{"formula": "C2/m HgCdO2(100) on Pmn21 Cu2HgSiSe4(110)", "xc": "r2SCAN+rVV10", "work of separation [J/m²]": 0.460, "shortest distance across [Å]": 2.01, "interface dipole [eV]": -0.214}